DFT results

Formula & Space group & System & Functional & Remark & me* [m_e] \\
\hline
Mo3S5Te & Cm & - & r2SCAN-L & - & 0.68 \\
SrB2C2 & I4/mcm & - & HSE06 & - & 0.77 \\
Au2HgSiSTe3 & Cm & - & optPBE-vdW & doubtful & 0.23 \\
HfSSe & - & sheet & r2SCAN & - & 0.69 \\
K2TlCl3 & Immm & - & r2SCAN-L & doubtful & 0.65 \\
Na2LiPSe4 & I-4 & - & r2SCAN+D3(BJ) & - & 0.75 \\
Mg3La3Cu3As5P & P31m & - & r2SCAN & - & 0.51 \\
KIrTeSe & C2/m & - & PBEsol & doubtful & 0.27 \\
KLi2SbSe4 & I-42m & - & r2SCAN & - & 0.55 \\
AgP3O8 & C2/m & - & HISS & - & 0.64 \\
HgZn4STe4 & R3m & - & EV93 & - & 0.10 \\
SnSiO4 & Pc & - & r2SCAN & - & 0.65 \\
Sr4PbS5 & I4/m & - & OFR2 & doubtful & 0.47 \\
WMo2Se3Te3 & Cm & sheet, 1-layer & rev-vdW-DF2 & - & 0.54 \\
La2YScO6 & R3 & - & mTASK & - & 1.71 \\
BeZnGe2N4 & Ama2 & - & HSE06 & - & 0.25 \\
Cd4ZrTiO8 & P2221 & - & r2SCAN & - & 0.39 \\
GeO & Imm2 & sheet, 4 layers & rVV10 & - & 0.69 \\
CsRbLi2Br4 & Imm2 & - & TASK & doubtful & 0.45 \\
HfS2 (hafnium disulfide) & R-3m & - & WC & - & 0.51 \\
Sc3CuO6 & P-1 & - & r2SCAN & - & 1.55 \\
ScSbO4 & P21/c & - & r2SCAN+D3(BJ) & - & 0.48 \\
Sn3S4Se2 & C2/m & - & LDA & doubtful & 0.38 \\
Ac2GeI2 & C2/m & - & TASK & doubtful & 0.55 \\
Cs3K2AgSb2 & R-3m & - & optPBE-vdW & - & 0.18 \\
Lu4C3 & I-43d & - & r2SCAN & - & 0.19 \\
Cd3Hg2S3Se2 & C2 & - & HSEsol & - & 0.09 \\
Pb6S2SeTe3 & C2/m & - & r2SCAN+rVV10 & doubtful & 0.15 \\
ZnCdSn2O6 & R32 & - & r2SCAN & - & 0.19 \\
Sr3SiS & Imma & - & vdW-DF & - & 0.16 \\
RbBaHgBi & F-43m & - & r2SCAN & - & 0.19 \\
SrNiH6 & R-3m & - & HSE06 & - & 0.41 \\